First-principles data

Within SG4, B19 TiPt [Pmma] is found to have a lowest zone-center optical phonon frequency (negative if imaginary) of 73.44 cm⁻¹.

Within AM05, BaSbSi [P-6m2, no. 187] (in the BaGeSi lattice) is found to have a DOS near EF (about ±0.2 eV) of 0.507 states/eV per atom.

Within DFT (PBEsol), TiPd2Zn [I4/mmm, no. 139] (remark: without LO-TO splitting) is found to have an ω_max(Γ) of 245 cm⁻¹.

Au2InAg2Sb [P-4m2, no. 115] was studied in DFT (PBEsol), where its formation enthalpy equals -0.02 eV/atom.

CuAl3As2S2 [P-4m2, no. 115] was studied in DFT (PBEsol), where its atomic volume equals 20.3 A^3/atom.

Within hybrid DFT (HSE06), Zn2Sn2As3Sb [C2, no. 5] ((001) biaxial strain, ε = -0.8%) is found to have a computed band-gap energy of 0.51 eV.

Within DFT (r2SCAN), PbSe2 [I4/mcm] (+0.75% biaxial strain in the (001) plane) is found to have an atomic volume of 27.5 A^3/atom.

BaSrCuGa [R3m, no. 160] was studied in DFT-LDA, where its DOS near EF (about ±0.2 eV) equals 0.856 states/eV per atom and its average vF equals 2.693 10⁵ m/s.

Within LAK, Hf5Ta3V4 [I4mm] (remark: doubtful: it includes the strain energy of another functional's geometry) is found to have a formation enthalpy of 0.15 eV/atom.

Mg5S2Te3 [I-4m2, no. 119] was studied in DFT (PBEsol), where its Hill-averaged shear modulus GH equals 12.36 GPa, its aggregate Young's modulus Y (VRH) equals 33.79 GPa, its elastic tensor component C11 equals 67.21 GPa, its elastic tensor component C12 equals 31.71 GPa and its elastic tensor component C13 equals 38.36 GPa.

Within DFT (r2SCAN), Nb3MoCN2 [Imm2, no. 44] is found to have a bulk resistivity at room temperature of 39.5 uOhm cm.

Within hybrid DFT (HSE06), Y3PdAl3Si2 [P-62m, no. 189] (remark: without LO-TO splitting) is found to have an ω_max(Γ) of 324 cm⁻¹.